Q: What does OFR2 give for CrTa4ZrB6 (P2/m)?
A: The volume is 12 Å³ per atom.

Task: estimate the r²SCAN result for Cr3Ge (Pm-3n) (+0.5% uniaxial strain along [111]).
Answer: volume 12 Å³ per atom

Task: estimate the BLYP result for Mn6PtAl (Pm-3).
Answer: density of states within about 0.2 eV of the Fermi level 1.322 states/eV per atom, spin polarisation near the Fermi level -1.65 % and largest spin moment on one atom 3.067 μB

Q: What does HSE06+D3 give for carbon dioxide (P4_2/mnm) (P = 1 GPa)?
A: The lowest optical phonon at the zone centre (negative if imaginary) is 101.4 cm⁻¹.